| Crystal | System | Functional | Largest F-Ge-S angle [degrees] |
|---|---|---|---|
| gaseous GeF4(SMe2) | name: (dimethyl sulfide)tetrafluorogermanium | ωB97X-D3(BJ) | 176 |